Calculated properties

[LAK with a full core hole on r²SCAN geometries] amorphous In-Ga-Zn oxide (In:Ga:Zn = 1:3:2), O atom (neighbours Ga at 1.85 Å (which has 4 O), Ga at 1.88 Å (4 O), Zn at 1.96 Å (4 O); 3.54 Å from the defect) at an O vacancy (charge 0; the missing O was bonded to 1 Ga and 3 Zn; nearest metals Zn at 1.2 Å, Ga at 1.4 Å, Zn at 3.0 Å, Zn at 3.2 Å and Ga at 3.2 Å), 1 eV broadening, energy scale calibrated to ZnO's measured peak (remark: such values missed their lab check; a learned potential made the glass; includes a lasting rearrangement of the glass): E_onset (O K-edge, σ = 0.25 Mb) = 532.70 eV, intensity-weighted mean energy of the O K-edge absorption (528–548 eV) = 538.57 eV, O K-edge NEXAFS peak position (1st of 2) = 534.7 eV, energy of the 2nd of 2 peaks in the O K-edge XANES = 542.8 eV
[r²SCAN with a full core hole] amorphous In-Ga-Zn oxide (In:Ga:Zn = 3:1:2), O atom (neighbours Zn at 2.04 Å (which has 4 O), In at 2.07 Å (6 O), In at 2.24 Å (5 O), In at 2.29 Å (5 O); 2.71 Å from the defect) at an O vacancy (charge 0; the missing O was bonded to 3 In; nearest metals In at 1.3 Å, In at 1.9 Å, In at 2.6 Å, In at 3.6 Å and Zn at 3.8 Å), 1 eV broadening, energy scale calibrated to ZnO's measured peak (remark: such values missed their lab check; a learned potential made the glass): E_onset (O K-edge, σ = 0.25 Mb) = 530.90 eV, intensity-weighted mean energy of the O K-edge absorption (528–548 eV) = 538.48 eV, O K-edge NEXAFS peak position (1st of 3) = 533.7 eV, energy of the 2nd of 3 peaks in the O K-edge XANES = 537.9 eV, energy position of peak 3 of 3 in the O K-edge absorption spectrum = 546.4 eV
[LAK with a full core hole on r²SCAN geometries] amorphous In-Ga-Zn-O (In:Ga:Zn = 3:1:1), O atom (of a hydroxyl; neighbours Zn at 2.02 Å (which has 4 O), In at 2.19 Å (6 O), In at 2.35 Å (6 O); H at 0.990 Å; 0.99 Å from the defect) at interstitial H (charge +1; as a hydroxyl; nearest metals Zn at 2.3 Å, In at 2.6 Å, In at 2.6 Å, In at 2.6 Å and In at 3.0 Å), broadening = 1 eV, energy calibrated to expt. ZnO peak (remark: such values missed their lab check; a learned potential made the glass; the structure isn't a minimum in HSE06; includes a lasting rearrangement of the glass): E_onset (O K-edge, σ = 0.25 Mb) = 533.60 eV, intensity-weighted mean energy of the O K-edge absorption (528–548 eV) = 539.19 eV, energy of the absorption maximum in the single-peaked O K-edge spectrum = 537.3 eV
[LAK with a full core hole on r²SCAN geometries] InGaZnO₄ (amorphous, low density, 5.53 g/cm³), O atom (neighbours Ga at 1.85 Å (which has 4 O), Ga at 1.87 Å (4 O), In at 2.21 Å (5 O); 2.94 Å from the defect) at an O vacancy (charge 0; the missing O was bonded to 2 In and 1 Ga; nearest metals Ga at 1.8 Å, In at 1.8 Å, In at 2.7 Å, Ga at 2.9 Å and Zn at 3.3 Å), broadening = 1 eV, energy calibrated to expt. ZnO peak (remark: such values missed their lab check; a learned potential made the glass): E_onset (O K-edge, σ = 0.25 Mb) = 532.13 eV, intensity-weighted mean energy of the O K-edge absorption (528–548 eV) = 538.77 eV, O K-edge NEXAFS peak position (1st of 4) = 534.7 eV, energy of the 2nd of 4 peaks in the O K-edge XANES = 539.0 eV, energy position of peak 3 of 4 in the O K-edge absorption spectrum = 542.3 eV, O K-edge XAS peak position (4th of 4 peaks) = 545.3 eV
[r²SCAN with a full core hole] a-Ga-Zn-O (cation ratio Ga:Zn = 5:1), O atom (neighbours Ga at 1.84 Å (which has 4 O), Ga at 1.85 Å (4 O), Ga at 2.15 Å (5 O)), no defects, quench #1, broadening = 1 eV, energy calibrated to expt. ZnO peak (remark: such values missed their lab check; a learned potential made the glass): E_onset (O K-edge, σ = 0.25 Mb) = 532.43 eV, intensity-weighted mean energy of the O K-edge absorption (528–548 eV) = 538.73 eV, O K-edge NEXAFS peak position (1st of 3) = 534.3 eV, energy of the 2nd of 3 peaks in the O K-edge XANES = 536.6 eV, energy position of peak 3 of 3 in the O K-edge absorption spectrum = 539.6 eV
[r²SCAN with a full core hole] a-Ga-Zn-O (cation ratio Ga:Zn = 1:5), O atom (neighbours Ga at 1.92 Å (which has 5 O), Zn at 1.95 Å (4 O), Zn at 2.02 Å (4 O), Zn at 2.15 Å (5 O)), no defects, quench #1, broadening = 1 eV, energy calibrated to expt. ZnO peak (remark: such values missed their lab check; a learned potential made the glass): E_onset (O K-edge, σ = 0.25 Mb) = 532.40 eV, intensity-weighted mean energy of the O K-edge absorption (528–548 eV) = 538.48 eV, O K-edge NEXAFS peak position (1st of 2) = 535.3 eV, energy of the 2nd of 2 peaks in the O K-edge XANES = 540.9 eV
[r²SCAN with half a core hole] amorphous In-Ga-Zn-O (In:Ga:Zn = 3:2:1), O atom (neighbours Ga at 1.85 Å (which has 5 O), In at 2.16 Å (6 O), In at 2.23 Å (6 O)), no defects, quench #3, broadening = 1 eV, energy calibrated to expt. ZnO peak (remark: such values missed their lab check; a learned potential made the glass): E_onset (O K-edge, σ = 0.25 Mb) = 531.32 eV, intensity-weighted mean energy of the O K-edge absorption (528–548 eV) = 538.56 eV, O K-edge NEXAFS peak position (1st of 3) = 532.8 eV, energy of the 2nd of 3 peaks in the O K-edge XANES = 537.5 eV, energy position of peak 3 of 3 in the O K-edge absorption spectrum = 545.3 eV
[LAK with a full core hole on r²SCAN geometries] amorphous In-Ga oxide (In:Ga = 1:5), O atom (neighbours Ga at 1.84 Å (which has 4 O), Ga at 1.96 Å (5 O), In at 2.12 Å (5 O)), defect-free, quenched sample 7, 1 eV broadening, energy scale calibrated to ZnO's measured peak (remark: such values missed their lab check; a learned potential made the glass): E_onset (O K-edge, σ = 0.25 Mb) = 532.07 eV, intensity-weighted mean energy of the O K-edge absorption (528–548 eV) = 538.68 eV, O K-edge NEXAFS peak position (1st of 3) = 535.0 eV, energy of the 2nd of 3 peaks in the O K-edge XANES = 537.0 eV, energy position of peak 3 of 3 in the O K-edge absorption spectrum = 539.3 eV